## GaPt2Mg (I4/mmm)
PBEsol results
E_form: -0.75 eV per atom

## Ti2GeAsTe2 (P-4m2)
GAM results
density of states within about 0.4 eV of the Fermi energy: 0.435 states/eV per atom

## AgLiF2 (R-3m)
HSEsol results
calculated smallest valence-to-conduction band gap at the same k-point: 4.964 eV

## Sb2CrO2Te3 (I4/mmm)
SevenNet-0 (machine-learned potential) results
cell volume per atom: 22.1 Å³ per atom